First-principles data

When a single Pd adatom on monolayer 1T-HfS2 (unreacted with the surface) is calculated with GGA-PBEsol (remark: the same calculation in r2SCAN+rVV10 missed its lab check), the atomic binding energy to the surface, referenced to the atom in vacuum (positive if bound) is 4.04 eV.
When a single Ru adatom on α-cristobalite SiO2(101) with 2.4 OSiMe3 and 2.4 OH per nm² (unreacted with the surface) is calculated with GGA-PBEsol (remark: the same calculation in r2SCAN+rVV10 missed its lab check; rests on an intact structure that is metastable against reacting with the surface), the atomic binding energy to the surface, referenced to the atom in vacuum (positive if bound) is 1.72 eV.
We ran GGA-PBEsol on a Mn monomer on the bare WC(0001) surface with W termination (unreacted with the surface) (remark: the same calculation in r2SCAN+rVV10 missed its lab check) and found that its atomic binding energy to the surface, referenced to the atom in vacuum (positive if bound) is 3.49 eV.
When a single Mg adatom on clean NiAl(110) (unreacted with the surface) is calculated with r²SCAN+rVV10 (remark: this method missed its lab check), the atomic binding energy to the surface, referenced to the atom in vacuum (positive if bound) is 2.05 eV.
When a lone titanium adatom on monolayer MoSe2 (unreacted with the surface) is calculated with GGA-PBEsol (remark: the same calculation in r2SCAN+rVV10 missed its lab check), the atomic binding energy to the surface, referenced to the atom in vacuum (positive if bound) is 2.50 eV.
When atomic Mg on a single PtSe2 sheet (1T polytype, isolated adatom) (unreacted with the surface) is calculated with r²SCAN+rVV10 (remark: this method missed its lab check), the atomic binding energy to the surface, referenced to the atom in vacuum (positive if bound) is 0.99 eV.
When a single Ag adatom on clean RuO2(110) (unreacted with the surface) is calculated with GGA-PBEsol (remark: the same calculation in r2SCAN+rVV10 missed its lab check; the slab's magnetism may be an artefact), the atomic binding energy to the surface, referenced to the atom in vacuum (positive if bound) is 1.64 eV.
We ran r²SCAN+rVV10 on Pd/Ag(111) (single adatom) (unreacted with the surface) (remark: this method missed its lab check) and found that its atomic binding energy to the surface, referenced to the atom in vacuum (positive if bound) is 3.07 eV.
We ran GGA-PBEsol on a lone zinc adatom on monolayer MoS2 (unreacted with the surface) (remark: the same calculation in r2SCAN+rVV10 missed its lab check) and found that its atomic binding energy to the surface, referenced to the atom in vacuum (positive if bound) is 0.16 eV.
We ran rev-vdW-DF2 on a single Ag adatom on hydroxylated monoclinic HfO2(-111), with 2.3 terminal OH and 2.3 bridging OH per nm² (unreacted with the surface) (remark: the same calculation in r2SCAN+rVV10 missed its lab check) and found that its atomic binding energy to the surface, referenced to the atom in vacuum (positive if bound) is 0.62 eV.
When a single Ni adatom on bare rutile TiO2(110) (unreacted with the surface) is calculated with r²SCAN+rVV10 (remark: this method missed its lab check; depends on the slab's thickness), the atomic binding energy to the surface, referenced to the atom in vacuum (positive if bound) is 2.65 eV.
We ran GGA-PBEsol on Re/Cu(100) (single adatom) (unreacted with the surface) (remark: the same calculation in r2SCAN+rVV10 missed its lab check) and found that its atomic binding energy to the surface, referenced to the atom in vacuum (positive if bound) is 3.95 eV.
We ran r²SCAN+rVV10 on an isolated Mg adatom on hydroxylated α-Al2O3(0001) with 15.3 bridging OH per nm² (unreacted with the surface) (remark: this method missed its lab check) and found that its atomic binding energy to the surface, referenced to the atom in vacuum (positive if bound) is 0.52 eV.
When an adsorbed Co monomer on clean α-MoO3(010) (unreacted with the surface) is calculated with HSE06+D3(BJ)//r²SCAN+rVV10 (remark: the same calculation in r2SCAN+rVV10 missed its lab check; an atom lies within the surface), the atomic binding energy to the surface, referenced to the atom in vacuum (positive if bound) is 3.53 eV.
When an isolated Mn adatom on H-covered Ru(0001) (1 ML H, fcc sites) (unreacted with the surface) is calculated with GGA-PBEsol (remark: the same calculation in r2SCAN+rVV10 missed its lab check; rests on an intact structure that is metastable against reacting with the surface), the atomic binding energy to the surface, referenced to the atom in vacuum (positive if bound) is 3.02 eV.
When a single Ag adatom on β-Si3N4(10-10) with 4.5 NH2 and 4.5 NH per nm² (unreacted with the surface) is calculated with r²SCAN+rVV10 (remark: this method missed its lab check), the atomic binding energy to the surface, referenced to the atom in vacuum (positive if bound) is 0.72 eV.
We ran r²SCAN+rVV10 on a single Au adatom on bare RuAl(110) (unreacted with the surface) (remark: this method missed its lab check; the program warned about an electronic state; the slab's magnetism may be an artefact) and found that its atomic binding energy to the surface, referenced to the atom in vacuum (positive if bound) is 3.67 eV.
When a single Mg adatom on TiN(111), with a full layer of O in the places of the next N (unreacted with the surface) is calculated with GGA-PBEsol (remark: the same calculation in r2SCAN+rVV10 missed its lab check; an idealized termination), the atomic binding energy to the surface, referenced to the atom in vacuum (positive if bound) is 2.63 eV.
When a single Co adatom on bare AlN(10-10) (unreacted with the surface) is calculated with HSE06+D3(BJ)//r²SCAN+rVV10 (remark: the same calculation in r2SCAN+rVV10 missed its lab check), the atomic binding energy to the surface, referenced to the atom in vacuum (positive if bound) is 2.34 eV.
We ran rev-vdW-DF2 on a lone ruthenium adatom on monolayer MoTe2 (unreacted with the surface) (remark: the same calculation in r2SCAN+rVV10 missed its lab check; an atom lies within the surface) and found that its atomic binding energy to the surface, referenced to the atom in vacuum (positive if bound) is 4.55 eV.
When one Re atom adsorbed on the Ta-terminated side of a clean θ-TaN(0001) slab (unreacted with the surface) is calculated with r²SCAN+rVV10 (remark: this method missed its lab check; the program warned about an electronic state; the slab's magnetism may be an artefact), the atomic binding energy to the surface, referenced to the atom in vacuum (positive if bound) is 6.94 eV.
We ran GGA-PBEsol on a single Pd adatom on Si(100)-(2×1):H (1 H per Si dimer atom) (including any reaction with the surface) (remark: the same calculation in r2SCAN+rVV10 missed its lab check; an atom lies within the surface; it reacts with the surface, and a lower structure may well be missing) and found that its atomic binding energy to the surface, referenced to the atom in vacuum (positive if bound) is 4.35 eV.